Computed values

single adatom of Ru on Cu(100) with one quarter of its top-layer sites taken by Al; RPBE (remark: the same calculation in r2SCAN+rVV10 missed its lab check on metal adatoms; the added element's arrangement is assumed); E_ads (vs. isolated atom, negative = bound) -3.680 eV